{"formula": "In5AlAs3Bi3", "sg": "No. 156", "case": "uniaxially strained by -3% along [11-20]", "xc": "N12", "elastic strain energy [meV/atom]": 3.723, "σ (uniaxial, tension positive) [GPa]": -1.119}
{"formula": "Ca4AsSeSCl", "sg": "I-4m2", "case": "-0.5% uniaxial strain along [100]", "xc": "DFT (LDA)", "elastic strain energy [meV/atom]": 0.233, "σ (uniaxial, tension positive) [GPa]": -0.641}
{"formula": "MgZrIrIn", "sg": "F-43m", "case": "+3% uniaxial strain along [110], other dimensions held", "xc": "TM", "elastic strain energy [meV/atom]": 11.68, "σ (uniaxial, tension positive) [GPa]": 6.819}
{"formula": "4H-carborundum", "sg": "No. 186", "case": "biaxial ε_∥ = -1.5%, (10-10) plane", "xc": "DFT-r2SCAN", "elastic strain energy [meV/atom]": 8.704, "mean in-plane stress (negative in compression) [GPa]": -9.123}
{"formula": "BeLiVO4", "sg": "No. 82", "case": "biaxial ε_∥ = +2.25%, (100) plane", "xc": "DFT-PBEsol", "elastic strain energy [meV/atom]": 4.101, "mean in-plane stress (negative in compression) [GPa]": 2.601}
{"formula": "Ge2Si", "sg": "I41/amd", "case": "+2% biaxial strain in the (110) plane, other dimensions held", "xc": "DFT-r2SCAN", "elastic strain energy [meV/atom]": 9.446, "mean in-plane stress (negative in compression) [GPa]": 3.502}
{"formula": "InGaPSb", "sg": "Pmm2", "case": "-1.5% uniaxial strain along [100]", "xc": "DFT-PBEsol", "elastic strain energy [meV/atom]": 1.190, "σ (uniaxial, tension positive) [GPa]": -0.985}
{"formula": "TiAgF6", "sg": "No. 2", "case": "biaxial ε_∥ = +1.5%, (001) plane", "xc": "MACE-MPA-0 (machine-learned potential)", "elastic strain energy [meV/atom]": 0.395, "mean in-plane stress (negative in compression) [GPa]": 0.241}
{"formula": "Li2RaGeSe4", "sg": "No. 121", "case": "biaxial ε_∥ = +1.6%, (001) plane", "xc": "r²SCAN+D3(BJ)-ATM", "elastic strain energy [meV/atom]": 2.852, "mean in-plane stress (negative in compression) [GPa]": 1.069}
{"formula": "B-type scandium sesquioxide", "sg": "No. 12", "case": "uniaxially strained by +0.75% along [001]", "xc": "PET-OMAD-S (machine-learned potential)", "elastic strain energy [meV/atom]": 0.574, "σ (uniaxial, tension positive) [GPa]": 2.228}
{"formula": "CdHgSeTe", "sg": "No. 160", "case": "biaxial ε_∥ = +2%, (0001) plane", "xc": "Stillinger-Weber (force field)", "elastic strain energy [meV/atom]": 6.348, "mean in-plane stress (negative in compression) [GPa]": 1.622}
{"formula": "SnGeBi2Te5", "sg": "No. 160", "case": "uniaxial ε_[1-100] = +2.4%, ε_⊥ = 0", "xc": "r²SCAN+rVV10", "elastic strain energy [meV/atom]": 3.771, "σ (uniaxial, tension positive) [GPa]": 1.500}